{"formula": "Sr₂NdRuO₆", "sg": "C2/m, no. 12", "xc": "r2SCAN+rVV10", "energy separation to the next conduction band at the CBM [eV]": 0.45, "minimum energy spacing between the highest and second-highest valence bands near the band edge [eV]": 0.08, "minimum eigenvalue of the hole effective-mass tensor [m0]": 3.19, "highest hole effective mass in any crystal direction [m0]": 6.87, "splitting between the spin-up and spin-down valence band maxima [eV]": 0.00, "separation ΔE between the top valence band and the next lower band at the hole band edge [eV]": 0.24}
{"formula": "Th₅Al₆", "sg": "Cmmm, no. 65", "xc": "r2SCAN", "theoretical Eg [eV]": 0.00}
{"formula": "Ti₃TaN₄", "sg": "Pm3̄m, no. 221", "xc": "r2SCAN", "G-modulus [GPa]": 195, "Young's modulus E [GPa]": 485}
{"formula": "La₄Sb₃O₄(101) slab", "sg": "Amm2, no. 38", "case": "different surface termination", "xc": "r2SCAN+rVV10", "γ_surf [J/m^2]": 0.80}